Q: What does HISS give for an N vacancy near the interface of Si3N4 on Si(111) (3.6 Å into the amorphous Si3N4 from interface 2, at a site bonded to 3 Si) (remark: one site in one model; shallow levels aren't counted; includes a wider rearrangement of the stack; its rebonding leaves an atom further out short of a bond)?
A: The energetically favored charge state with EF at the VBM of silicon is 3 e and the stable charge state at the Si CBM is 1 e.

Task: estimate the r²SCAN+rVV10 result for Mg-doped monoclinic Hf₀.₅Zr₀.₅O₂ (P21/c) with Mg on 9.38% of cation sites and charge-compensating vacancies on 4.69% of O sites (zero stress, one Zr₁₅Hf₁₄Mg₃O₆₁ special quasirandom structure (SQS)).
Answer: average effective coordination number of Mg 5.7, mean interatomic distance from Mg to its bonded neighbors 2.111 Å, average effective coordination number of Hf 6.5, mean interatomic distance from Hf to its bonded neighbors 2.112 Å, average effective coordination number of Zr 6.5 and mean interatomic distance from Zr to its bonded neighbors 2.134 Å

Task: estimate the r²SCAN+rVV10 result for a free-standing HfO₂ slab (parent phase: monoclinic P21/c, orientation: (1̄11), cation layers: 5) (bare 2×1 slab) (remark: not checked against measurements).
Answer: average Bader charge on the cations of cation plane 1, counting inwards from the surface (mean of the two sides) 2.62 e, average Bader charge on the cations of cation plane 2, counting inwards from the surface (mean of the two sides) 2.66 e and average Bader charge on the cations of cation plane 3, counting inwards from the surface (mean of the two sides) 2.66 e

Task: estimate the PBEsol result for the N-terminated rock-salt TaN(111) / bcc W(110) junction (listed from the bottom up, matched at 5:6 surface cells, strained by up to 1%, each crystal's close-packed rows turned from the last one's by 19°) (remark: the same calculation in r2SCAN missed its lab check; an idealized interface).
Answer: work of adhesion of W on TaN 3.08 J/m²

Task: estimate the HSE06-D3(BJ)//r²SCAN+rVV10 result for the reaction PH3(g) → PH2* + H* (dissociative adsorption; PH2 goes to the Si atom and H to the C atom) at an atom of a step's edge and a top atom bonded to it (bare C and bare Si) on otherwise H-covered 4H-SiC(0001) with bilayer steps (2.62 nm² cell) (remark: not checked against measurements).
Answer: ΔE_ads before reaction (negative if bound) -1.23 eV and ΔE_rxn from the separated reactants to the product -3.35 eV

Task: estimate the DD-PBE0 on r²SCAN geometries result for an Ag atom dissolved interstitially in amorphous As₂Se₃ (charge state +1, EF at midgap, averaged over the lowest-energy site of each cell) (remark: not checked against measurements; a learned potential made the glass; the guest binds to a flaw of the glass in some cells).
Answer: incorporation energy relative to an isolated Ag atom -2.45 eV

Q: What does r2SCAN give for an O atom (bonded to 2 Ga and 1 Zn; 2.58 Å from the defect) at an O vacancy holding two H (charge 0; as two H on metals; the missing O was bonded to 2 In, 1 Ga and 1 Zn; nearest metals In at 1.6 Å, Ga at 1.8 Å, Zn at 2.7 Å, In at 3.3 Å and Ga at 3.8 Å) in amorphous In-Ga-Zn oxide (In:Ga:Zn = 1:3:2) (remark: not checked against measurements; a learned potential made the glass; the structure isn't a minimum in HSE06; includes a lasting rearrangement of the glass; with the core hole its sign may differ)?
A: The O 1s BE shift (initial state only) vs. mean O BE of the defect-free film is -0.07 eV and the initial-state ΔBE(O 1s) vs. the same atom without the defect is 0.31 eV.

Q: What does CCSD(T)//ωB97X-D3(BJ) give for bond scission in a free Au(CO) molecule yielding Au and CO (remark: not checked against measurements)?
A: The bond dissociation energy at 0 K is 0.54 eV.